Calculated properties

Formula; Space group; Case; Theory; Remark; Result
Sr2RhAuN; P4/mmm; -; r²SCAN; -; N(E) within ~0.4 eV of EF 0.370 states/eV per atom
Ti6GaSi; P-6m2; -; optB88-vdW; -; N(E) within ~0.4 eV of EF 1.027 states/eV per atom
W3VS5Se3; Pm; -; r²SCAN+rVV10; -; "unit-cell parameter a 5.581 Å; b 3.223 Å; cell parameter along the c axis 12.59 Å"
TaPt3Ni(001) slab; C2/c; d_slab = 6.7 Å; HSE06; -; work function φ 5.12 eV
Au5Zn2Al2(001) slab; C2/m; d_slab = 10.4 Å; PBEsol; doubtful: the cells may differ in a second way, such as a distortion that only some of them made, so their differences needn't come from the stated change; surface formation energy 0.78 J m-2
Y5Ge3; P6_3/mcm; Pt dopant on a Ge site (Pt_Ge), site fraction 1/12; LDA; -; N(E) within ~0.4 eV of EF 0.739 states/eV per atom
Sr2TaNbN2O4; I4; -; HSE06; -; E_form -2.46 eV per atom
CaPdAgSi2; I-4m2; -; r²SCAN; -; E_form -0.53 eV per atom